Computed values

Within HSE06 ΔSCF on r²SCAN+rVV10 geometries, a surface Hf atom (bonded to 6 O, and to O of the adsorbate; 1.8 Å below the adsorbate-free surface's top heavy atom; one of 2 alike) beside the adsorbed product of the step OH* + CF3COOH → O2CCF3* + H2O on hydroxylated monoclinic HfO<sub>2</sub>(-111) surface (2.3 terminal OH/nm², 2.3 bridging OH/nm²) (0.76 nm⁻² coverage) (remark: its lab check passed, but had no case like this; its calibration, in a metal, may not carry over; the product may have lower forms; less sure for a transition metal in a compound) is found to have a core-level Hf 4f7/2 binding energy (from the vacuum level of the adsorbate-free surface, calibrated to one measured line) of 21.45 eV.